Hf4Nb2Fe7 in R-3m, double counting: fixed, bands: r2scan, kelvin: 600; r²SCAN+DMFT at 600 K with a fixed double counting, paramagnetic; Eg (DMFT, paramagnetic) 0.0 eV; largest screened local moment along one axis from paramagnetic DMFT 0.85 μ_B; largest DMFT instantaneous local moment m_inst along the spin quantisation axis 1.98 μ_B